First-principles data

compound	space group	functional	result
Li6AuSn	R-3m	DFT (r2SCAN)	nearest neighbours (Li–Au) 2.66 Å; nearest neighbours (Li–Li) 2.66 Å; nearest neighbours (Li–Sn) 2.83 Å
C₁₃H₁₀Br₂FNO	P1̄	r2SCAN+rVV10	nearest neighbours (C–Br) 2.00 Å; nearest neighbours (H–Br) 2.18 Å
Mn₄NbZr	C2/m	DFT (r2SCAN)	nearest neighbours (Mn–Mn) 2.46 Å; nearest neighbours (Nb–Mn) 2.90 Å; nearest neighbours (Zr–Mn) 2.92 Å
Ga₂Ni₆Er₃	Im3̄m	DFT (r2SCAN)	nearest neighbours (Ni–Ga) 2.44 Å; nearest neighbours (Er–Ni) 2.72 Å
W₂ScAgO₈	C2/c	DFT (r2SCAN)	nearest neighbours (W–O) 1.78 Å; nearest neighbours (Sc–O) 2.07 Å; nearest neighbours (Ag–O) 2.30 Å
CoScSb	F4̄3m	DFT (r2SCAN)	nearest neighbours (Co–Sb) 2.64 Å; nearest neighbours (Sc–Co) 2.64 Å
AgVO₅As	P2₁/c	r2SCAN+U	nearest neighbours (V–O) 1.65 Å; nearest neighbours (As–O) 1.69 Å; nearest neighbours (Ag–O) 2.38 Å
Bi₂Sc₆Sb₃Te	C2/m	r2SCAN+rVV10	nearest neighbours (Sc–Sb) 2.91 Å; nearest neighbours (Sc–Bi) 2.97 Å; nearest neighbours (Sc–Te) 2.99 Å
As5Se8	F-43m	r2SCAN+rVV10	nearest neighbours (As–Se) 2.43 Å
PdLa₅Se₄	I4/mmm	r2SCAN+rVV10	nearest neighbours (La–Se) 3.02 Å; nearest neighbours (La–Pd) 3.03 Å
Rb₂SBr₆	Fm3̄m	r2SCAN+rVV10	nearest neighbours (S–Br) 2.50 Å; nearest neighbours (Rb–Br) 3.65 Å
TaTi₂Sc	P4/mmm	DFT (r2SCAN)	nearest neighbours (Ti–Ta) 2.80 Å; nearest neighbours (Sc–Ti) 3.08 Å
Fe₄Sc₃Ge₄	Immm	DFT (r2SCAN)	nearest neighbours (Fe–Fe) 2.42 Å; nearest neighbours (Fe–Ge) 2.43 Å; nearest neighbours (Sc–Ge) 2.80 Å
C8H13ClN2O4Pd	P21/m	r2SCAN+rVV10	nearest neighbours (H–C) 1.08 Å; nearest neighbours (N–C) 1.15 Å; nearest neighbours (C–C) 1.42 Å; nearest neighbours (O–Cl) 1.45 Å; nearest neighbours (N–Pd) 2.05 Å
Bi₂Gd₂Cs₂S	I4/mmm	r2SCAN+rVV10	nearest neighbours (Gd–S) 2.67 Å; nearest neighbours (Gd–Bi) 3.36 Å; nearest neighbours (Cs–S) 3.56 Å
Ru₅VNb₄	P4/mmm	DFT (r2SCAN)	nearest neighbours (V–Ru) 2.56 Å; nearest neighbours (Nb–Ru) 2.67 Å
Zr₂NpCaO₈	Cmmm	DFT (r2SCAN)	nearest neighbours (Np–O) 2.03 Å; nearest neighbours (Zr–O) 2.05 Å; nearest neighbours (Ca–O) 2.27 Å
Y₄SbTe₃	Cmmm	r2SCAN+rVV10	nearest neighbours (Y–Sb) 3.01 Å; nearest neighbours (Y–Te) 3.08 Å
CH4FMgNa3O7P2	P21/m	r2SCAN+rVV10	nearest neighbours (H–O) 0.99 Å; nearest neighbours (H–C) 1.09 Å; nearest neighbours (P–O) 1.52 Å; nearest neighbours (Mg–F) 1.93 Å; nearest neighbours (Na–F) 2.17 Å; nearest neighbours (Na–O) 2.26 Å
Ga₄PdRh₂Ca	R3̄m	DFT (r2SCAN)	nearest neighbours (Rh–Ga) 2.54 Å; nearest neighbours (Pd–Ga) 2.61 Å; nearest neighbours (Ca–Ga) 3.06 Å
Pd₅Mg₂As	Pbam	DFT (r2SCAN)	nearest neighbours (Pd–As) 2.56 Å; nearest neighbours (Mg–Pd) 2.68 Å
ordered KBr₀.₂Cl₀.₈	R3̄m	r2SCAN+rVV10	nearest neighbours (K–Cl) 3.13 Å; nearest neighbours (K–Br) 3.23 Å
In₃Pd₂IrMg₃	P6̄2m	DFT (r2SCAN)	nearest neighbours (Ir–In) 2.73 Å; nearest neighbours (Pd–In) 2.76 Å; nearest neighbours (Mg–Pd) 2.89 Å
Bi8Rh8O27	R3m	DFT (r2SCAN)	nearest neighbours (Rh–O) 1.96 Å; nearest neighbours (Bi–O) 2.09 Å
NbNaRb₂Te₄	I4̄2m	r2SCAN+rVV10	nearest neighbours (Nb–Te) 2.63 Å; nearest neighbours (Na–Te) 3.13 Å; nearest neighbours (Rb–Te) 3.62 Å
ordered Sr₀.₅Ca₁.₅Pt	Pmc2₁	DFT (r2SCAN)	nearest neighbours (Ca–Pt) 2.92 Å; nearest neighbours (Sr–Pt) 3.24 Å
VO₂	P2₁/c	r2SCAN+U	nearest neighbours (V–O) 1.74 Å
SnCuBi₂S₅	Cmc2₁	DFT (r2SCAN)	nearest neighbours (Cu–S) 2.29 Å; nearest neighbours (Bi–S) 2.63 Å; nearest neighbours (Sn–S) 2.65 Å
Ir₂Li₆O₇	P1̄	DFT (r2SCAN)	nearest neighbours (Li–O) 1.91 Å; nearest neighbours (Ir–O) 1.98 Å
GaRh₄Ge₃	R3	DFT (r2SCAN)	nearest neighbours (Rh–Ge) 2.46 Å; nearest neighbours (Rh–Ga) 2.52 Å
AgPd₄Ca₅	P4/mmm	DFT (r2SCAN)	nearest neighbours (Ca–Pd) 3.02 Å; nearest neighbours (Ca–Ag) 3.20 Å
SnGaCuS₄	I4̄	DFT (r2SCAN)	nearest neighbours (Ga–S) 2.29 Å; nearest neighbours (Cu–S) 2.31 Å; nearest neighbours (Sn–S) 2.43 Å